{"formula": "Janus SnSSe", "sg": "P3m1, No. 156", "case": "atomically thin sheet, 1L", "xc": "PBE+D3", "remark": "doubtful", "IP [eV]": 6.2}
{"formula": "palladium diarsenide (PdAs2)", "sg": "Pa-3, No. 205", "case": "(001) slab, 6.0 Å slab", "xc": "r²SCAN", "surface energy [J/m²]": 0.8}
{"formula": "HfSSe", "sg": "P3m1, No. 156", "case": "atomically thin sheet, 1L", "xc": "revPBE", "calculated minimum direct band gap [eV]": 1.679}
{"formula": "Ta2V2C3N", "sg": "Fmm2, No. 42", "xc": "MACE-MPA-0 (machine-learned potential)", "enthalpy of formation [eV per atom]": -0.4}